Simulation summary

SevenNet-l3i5 (machine-learned potential) predicts that BaGa2P2O7 (R32) has a lowest optical-branch frequency at the BZ center (negative for an imaginary mode) of -33.06 1/cm.

MACE-MPA-0 (machine-learned potential) predicts that CrRh5 (Cmmm) has a lowest optical-branch frequency at the BZ center (negative for an imaginary mode) of 132.3 1/cm.

DFT-PBEsol predicts that Ta2W3Ti2 (R-3m) has a lowest optical-branch frequency at the BZ center (negative for an imaginary mode) of 98.74 1/cm.

PET-OMat-S (machine-learned potential) predicts that Li3Hg2In3Se8 (P-4) has a lowest optical-branch frequency at the BZ center (negative for an imaginary mode) of 22.72 1/cm.

MACE-MPA-0 (machine-learned potential) gives Ni2HfSi (Pmma) a lowest optical-branch frequency at the BZ center (negative for an imaginary mode) of -64.46 1/cm.

rVV10 predicts that CoC4N2H4Br2 (Cmmm) has a lowest optical-branch frequency at the BZ center (negative for an imaginary mode) of -57.73 1/cm.

PET-OMat-S (machine-learned potential) gives hexagonal close-packed Ta a lowest optical-branch frequency at the BZ center (negative for an imaginary mode) of -68.68 1/cm.

MACE-MPA-0 (machine-learned potential) gives Ba2BiPbS6 (P4/mmm) a lowest optical-branch frequency at the BZ center (negative for an imaginary mode) of -82.54 1/cm.

PET-OMAD-S (machine-learned potential) gives Si7C3 (Cm) a lowest optical-branch frequency at the BZ center (negative for an imaginary mode) of 118.3 1/cm.

SevenNet-l3i5 (machine-learned potential) predicts that Si4Ge3Sn (Pmm2) (+4.5% biaxial strain in the (010) plane, other dimensions held) has a lowest optical-branch frequency at the BZ center (negative for an imaginary mode) of 77.97 1/cm.

PET-OMat-S (machine-learned potential) gives Ta2HfVC3 (Cm) a lowest optical-branch frequency at the BZ center (negative for an imaginary mode) of 135.2 1/cm.

DFT-PBEsol gives LaAuCdAs2 (P3m1) a lowest optical-branch frequency at the BZ center (negative for an imaginary mode) of 44.99 1/cm.